Simulation summary

We ran r2SCAN+rVV10 on ZrGeTe4 (Cmc21, orthorhombic) and found that its density ρ is 6.23 g/cm3, its formation energy ΔEcp relative to the most competing phases is -25 meV per atom and its E_coh per atom is 3.94 eV atom⁻¹. We ran r2SCAN meta-GGA on CaMn2O4 (Pbcm) and found that its magnetization M is 0.0 μB/atom. We ran r2SCAN+rVV10 on a (111)-oriented surface of bismuth molybdenum oxide (Bi2MoO6) (Pca21, orthorhombic) and found that its surface formation energy is 0.8 J/m2. When TiPtZn2 intermetallic (Fm-3m, cubic) is calculated with DFT (PBEsol), the magnetization M is 0.0 μB/atom. When Sc5SbSe4 (Immm) is calculated with r2SCAN+rVV10, the enthalpy of formation is -1.7 eV atom⁻¹. When erbium molybdenum carbide (Er2Mo2C3) (C2/m, monoclinic) is calculated with r2SCAN, for the best-conducting or the mean polarisation (remark: above a zero of ε1 at 2.88 eV that is too damped to count), the lowest plasmon energy for the electric field along the most conductive direction or averaged over directions is 18.19 eV. We ran ensemble Monte Carlo (on r2SCAN's valleys corrected by HSE06) on silver zinc gallium telluride (AgZnGaTe3) (Cm, monoclinic) and found that its electron drift velocity at 20 kV/cm is 1.065 10⁷ cm/s. When Rh2O3(II)-type aluminum oxide is calculated with r2SCAN meta-GGA, the density ρ is 4.07 g/cm3, the formation energy ΔEcp relative to the most competing phases is 101 meV per atom and the E_coh per atom is 6.35 eV atom⁻¹. Experiment gives Al2O3 (R-3c) a density of 3950 kg/m³ (fiber FP). Experiment gives Al2O3 (phase not stated) a cohesive energy of 3076 kJ/mol (298 K, standard enthalpy of atomisation). When Zn2(BO3)(OH) (P21, monoclinic) is calculated with DD-RSH-CAM with spin-orbit coupling, the calculated bandgap difference (lowest direct − fundamental, DD-RSH-CAM) is 0.19 eV. When the (10-10) surface of Mg3BN3 (P63/mmc) is calculated with r2SCAN meta-GGA, the surface formation energy is 1.1 J/m2. We ran r2SCAN meta-GGA on α-MoSi2 (I4/mmm) and found that its median-to-maximum ratio of the plasma frequencies along the three principal axes is 0.82, its flat-surface solar absorptance is 56 %, its luminous transmittance in daylight (10 nm film) is 26 %, its plasmonic quality factor −ε1/ε2 at 350 nm is 0.00, its optical reflectivity at a wavelength of 350 nm is 51 % and its variation of reflectance R with polarisation at 350 nm is 12 points. We ran r2SCAN+rVV10 on scandium selenide (Sc5Se8) (C2/m, monoclinic) and found that its magnetization M is 0.0 μB/atom. We ran r2SCAN meta-GGA on BaGa2SiS6 (P1) and found that its electronic dielectric permittivity εel (r2SCAN meta-GGA) is 5.20. We ran r2SCAN+rVV10 on Rb2Hg3Sn2S8 (P21/c) and found that its enthalpy of formation is -0.7 eV atom⁻¹. When neodymium lead oxide (Nd2PbO) (I-42d, tetragonal) (temperature: 300, grain: 20) is calculated with Boltzmann equation in r2SCAN, the mean phonon Γ/ω at room temperature (r2SCAN BTE) is 5.48 % and the coherence fraction κC/(κP + κC) at room temperature from r2SCAN BTE calculations is 17.32 %. When vanadium phosphide (V5P3) (P63/mcm, hexagonal) is calculated with r2SCAN meta-GGA, the enthalpy of formation is -0.9 eV atom⁻¹. We ran r2SCAN with the coupling to phonons on strontium gallium germanide (Sr4Ga3Ge) (Pmm2, orthorhombic) and found that its Sommerfeld constant from r2SCAN with any spin-orbit coupling correction included is 19.59 mJ/(mol K²). When HgIn4P4S (I-4, tetragonal) (temperature: 900, bands: hse06, carriers: holes, doping: 19) is calculated with AMSET without the carriers' screening of phonons (r2SCAN's bands fitted to HSE06's, with spin-orbit coupling), the μp at 900 K from AMSET is 15 cm2/V·s, the AMSET hole mobility along the second-best axis at 900 K is 14 cm2/V·s, the POP share of the total hole scattering rate at 900 K (pure crystal) is 91 %, the polar optical phonon scattering rate of holes in the pure crystal at 900 K is 144.5 per ps, the μp from AMSET at 900 K and 10¹⁹ holes/cm³ is 13 cm2/V·s and the AMSET electrical conductivity at 900 K for a hole concentration of 10¹⁹ cm⁻³ is 21 S/cm. When hafnium indium nitride (Hf3InN) (Cmcm, orthorhombic) is calculated with r2SCAN meta-GGA, the magnetization M is 0.0 μB/atom. When the (120) surface of GaAl4Sb5 (I-4) is calculated with r2SCAN+rVV10, the surface formation energy is 0.8 J/m2. We ran Boltzmann equation in r2SCAN+U+rVV10, with Cr's mass set to 96 on chromium tribromide (P63/mcm, hexagonal) (temperature: 300, mass of: Cr, mass: 96.0) (remark: without scattering by spins) and found that its b-axis κL at room temperature (r2SCAN+U, phonon BTE, one element's mass altered) is 0.74 W/(m·K) and its lattice thermal conductivity along the c axis at room temperature (BTE, r2SCAN+U, one element's mass altered) is 15.06 W/(m·K). When hafnium ditelluride (P-3m1, trigonal) is calculated with G0W0 from r2SCAN, the excited-electron lifetime at 2 eV from one-shot GW is 4.2 fs, the G0W0 electron inelastic scattering length at 2 eV is 1.9 nm, the G0W0 electron inelastic scattering length at 5 eV is 1.8 nm, the quasihole lifetime at 2 eV from one-shot GW is 7.5 fs and the hole IMFP at 2 eV (G0W0) is 3.6 nm. We ran Boltzmann equation in r2SCAN on yttrium bismuth oxide (YBiO3) (R3c, rhombohedral) and found that its coherence fraction κC/(κP + κC) at room temperature from r2SCAN BTE calculations is 11.39 %, its anisotropy factor κ_lat(max)/κ_lat(min) at room temperature from the BTE with the r2SCAN meta-GGA is 1.03, its lowest directional κL at room temperature (r2SCAN) is 3.30 W/(m·K), its mean phonon Γ/ω at room temperature (r2SCAN BTE) is 4.08 % and its mean κ_lat at room temperature obtained by solving the phonon Boltzmann equation with r2SCAN force constants is 3.34 W/(m·K). We ran r2SCAN meta-GGA on Sr2CuGa7 intermetallic (P-4m2, tetragonal) and found that its density ρ is 5.97 g/cm3, its formation energy ΔEcp relative to the most competing phases is 9 meV per atom, its E_coh per atom is 3.18 eV atom⁻¹ and its density of states at the Fermi level is 0.27 per eV per atom.